Simulation summary

HSE06 on r²SCAN geometries gives an O atom (bonded to 3 In and 1 Zn; 3.78 Å from the defect) at interstitial H (charge -1; as a hydroxyl; nearest metals Zn at 2.3 Å, Zn at 2.3 Å, Zn at 2.5 Å, Zn at 2.6 Å and Zn at 2.8 Å) in amorphous mixed oxide of indium, gallium and zinc in the atomic proportions 2:1:3 (remark: such values missed their lab check; a learned potential made the glass; metals trap two of the electrons, and in HSE06 such forms are almost never as stable as charge +1; includes a lasting rearrangement of the glass) a C_Q(¹⁷O) of -2.36 MHz.